DFT-HSE06 predicts that Bi_Ge–N_Ge in diamond-cubic Ge (experimental lattice constants, q = 0, C_3v point group) has a mean distance from N to 3 Ge neighbours (for the defect's N, 64-site cell, one k-point) of 1.952 Å.